[LAK on r2SCAN geometries] amorphous In-Ga-Zn-O (In:Ga:Zn = 2:1:1), O atom (bonded to 2 Ga and 1 Zn; to 1 In, 2 Ga and 1 Zn without the defect; 2.75 Å from the defect) at an O vacancy holding one H (charge +1; as H on metal; the missing O was bonded to 2 Ga and 1 Zn; nearest metals Ga at 1.9 Å, Zn at 1.9 Å, Ga at 2.4 Å, Ga at 2.4 Å and Ga at 3.4 Å) (remark: such values missed their lab check; a learned potential made the glass): nuclear quadrupole coupling constant C_Q of ¹⁷O = -3.26 MHz
[LAK on r2SCAN geometries] amorphous InGaZnO4 of low density (5.24 g/cm³), O atom (bonded to 1 In and 2 Ga; 3.00 Å from the defect) at an O vacancy holding one H (charge -1; as H on metal; the missing O was bonded to 2 Ga and 1 Zn; nearest metals Ga at 1.4 Å, Ga at 1.4 Å, Zn at 1.9 Å, Ga at 3.8 Å and In at 3.8 Å) (remark: such values missed their lab check; a learned potential made the glass; metals trap two of the electrons, and in HSE06 such forms are almost never as stable as charge +1): nuclear quadrupole coupling constant C_Q of ¹⁷O = 3.90 MHz
[r²SCAN] amorphous In-Ga-Zn oxide (In:Ga:Zn = 1:1:4), O atom (bonded to 1 In, 1 Ga and 1 Zn; 3.58 Å from the defect) at an O vacancy (charge +2; the missing O was bonded to 1 In, 1 Ga and 1 Zn; nearest metals Ga at 1.9 Å, In at 2.1 Å, Zn at 2.3 Å, Zn at 3.2 Å and Zn at 3.3 Å) (remark: such values missed their lab check; a learned potential made the glass; includes a lasting rearrangement of the glass; the sign means little, as η is near 1): nuclear quadrupole coupling constant C_Q of ¹⁷O = -2.91 MHz, quadrupolar asymmetry = 0.90
[r²SCAN] amorphous In-Ga-Zn-O (In:Ga:Zn = 1:2:1), O atom (bonded to 3 Ga at 1.82 to 2.09 Å), quenched structure 4, no defects (remark: such values missed their lab check; a learned potential made the glass): nuclear quadrupole coupling constant C_Q of ¹⁷O = 5.79 MHz, quadrupolar asymmetry = 0.38
[LAK on r2SCAN geometries] amorphous In-Ga-Zn oxide (In:Ga:Zn = 2:1:3), O atom (bonded to 1 In and 2 Zn; to 2 In and 2 Zn without the defect; 3.07 Å from the defect) at an O vacancy (charge +2; the missing O was bonded to 2 In and 2 Zn; nearest metals Zn at 2.5 Å, Zn at 2.5 Å, In at 2.5 Å, In at 3.0 Å and Zn at 3.1 Å) (remark: such values missed their lab check; a learned potential made the glass): nuclear quadrupole coupling constant C_Q of ¹⁷O = 3.55 MHz
[LAK on r2SCAN geometries] amorphous In-Zn oxide (In:Zn = 1:3), O atom (bonded to 1 In and 3 Zn at 2.02 to 2.17 Å) (the lower in coupling of 2 such), defect-free, quenched sample 4 (remark: such values missed their lab check; a learned potential made the glass): nuclear quadrupole coupling constant C_Q of ¹⁷O = -0.59 MHz
[HSE06 on r2SCAN geometries] amorphous gallium zinc oxide with an atomic Ga:Zn ratio of 5:1, O atom (bonded to 2 Ga and 1 Zn; 2.46 Å from the defect) at interstitial H (charge -1; as H on metal; nearest metals Ga at 1.7 Å, Ga at 2.0 Å, Ga at 2.5 Å, Zn at 2.9 Å and Ga at 3.1 Å) (remark: such values missed their lab check; a learned potential made the glass; usually not the lowest form at this charge): nuclear quadrupole coupling constant C_Q of ¹⁷O = 6.00 MHz
[r²SCAN] amorphous In-Ga-Zn-O (In:Ga:Zn = 1:3:2), O atom (neighbours Ga at 1.86 Å (which has 4 O), Ga at 1.88 Å (4 O), Zn at 1.95 Å (4 O); 2.39 Å from the defect) at an O vacancy (charge 0; the missing O was bonded to 2 In, 1 Ga and 1 Zn; nearest metals In at 1.8 Å, In at 1.9 Å, Ga at 2.2 Å, Zn at 2.5 Å and Ga at 3.6 Å) (remark: such values missed their lab check; a learned potential made the glass): nuclear quadrupole coupling constant C_Q of ¹⁷O = 5.50 MHz, quadrupolar asymmetry = 0.29
[r²SCAN] amorphous In-Ga-Zn-O (In:Ga:Zn = 2:2:1), O atom (bonded to 3 In and 1 Zn; 3.24 Å from the defect) at interstitial H (charge -1; as H on metal; nearest metals In at 1.9 Å, In at 2.0 Å, Zn at 2.5 Å, Ga at 2.7 Å and Zn at 3.1 Å) (remark: such values missed their lab check; a learned potential made the glass; usually not the lowest form at this charge; includes a lasting rearrangement of the glass): nuclear quadrupole coupling constant C_Q of ¹⁷O = -3.16 MHz, quadrupolar asymmetry = 0.17
[HSE06 on r2SCAN geometries] amorphous gallium zinc oxide with an atomic Ga:Zn ratio of 2:1, O atom (bonded to 1 Ga and 3 Zn; 3.87 Å from the defect) at an O vacancy holding two H (charge +2; as one H on metal and a hydroxyl; the missing O was bonded to 3 Ga; nearest metals Ga at 1.6 Å, Ga at 2.0 Å, Ga at 2.7 Å, Ga at 3.4 Å and Ga at 3.4 Å) (remark: such values missed their lab check; a learned potential made the glass; includes a lasting rearrangement of the glass): nuclear quadrupole coupling constant C_Q of ¹⁷O = 4.97 MHz
[HSE06 on r2SCAN geometries] amorphous In-Ga-Zn-O (In:Ga:Zn = 3:1:2), O atom (bonded to 2 In and 1 Zn at 1.95 to 2.08 Å), quenched structure 7, no defects (remark: such values missed their lab check; a learned potential made the glass): nuclear quadrupole coupling constant C_Q of ¹⁷O = 3.49 MHz
[HSE06 on r2SCAN geometries] amorphous indium zinc oxide with an atomic In:Zn ratio of 2:1, O atom (bonded to 1 In and 3 Zn at 1.97 to 2.06 Å), quenched structure 1, no defects (remark: such values missed their lab check; a learned potential made the glass; the sign means little, as η is near 1): nuclear quadrupole coupling constant C_Q of ¹⁷O = -0.99 MHz